Calculated properties

cubic BaF2(111)/hexagonal BaAl2O4(0001) interface by r2SCAN+rVV10 => work per unit area to separate the interface into two free surfaces 1.29 J/m², minimum interfacial distance 1.79 angstrom, interfacial dipole shift -0.426 eV
Pm-3m TaIr3(111) on P-3m1 CaCd2Sb2(0001) by r2SCAN+rVV10 with HSE06 band edges (remark: this method failed a lab check: a barrier's change between two metals on one substrate) => n-SBH -0.0566 eV, p-SBH 0.636 eV